Computed values

We ran r2SCAN+SOC on the orthorhombic TiNbSi4(110) surface (F222) (4.1 Å thick film) (remark: doubtful) and found that its DOS near E_F (about ±0.2 eV) is 0.663 states/eV per atom. We ran WC on the (001) surface of tetragonal WSi2 (I4/mmm) (7.8 Å film) and found that its DOS near E_F (about ±0.2 eV) is 0.635 states/eV per atom. When the (10-10) surface of Pd3PtTe4 (P-3m1) (10.8 Å film) is calculated with PBEsol (remark: doubtful), the DOS near E_F (about ±0.2 eV) is 0.501 states/eV per atom. We ran PBE on tetragonal Au (I4/mmm) and found that its DOS near E_F (about ±0.2 eV) is 0.276 states/eV per atom and its mean Fermi speed is 14.02 10⁵ m/s. We ran PBE on the orthorhombic HfTiSi2(100) surface (Pmn2_1) (7.4 Å thick film) and found that its DOS near E_F (about ±0.2 eV) is 0.591 states/eV per atom. We ran LDA on the orthorhombic TaW(010) surface (Cmmm) (9.2 Å thick film) and found that its DOS near E_F (about ±0.2 eV) is 0.813 states/eV per atom. We ran PBEsol on the orthorhombic HfTiSi4(010) surface (Amm2) (5.4 Å thick film) and found that its DOS near E_F (about ±0.2 eV) is 0.787 states/eV per atom. When 1T-TiSe2 is calculated with r2SCAN+D3(BJ)-ATM, the DOS near E_F (about ±0.2 eV) is 0.195 states/eV per atom and the mean Fermi speed is 3.429 10⁵ m/s.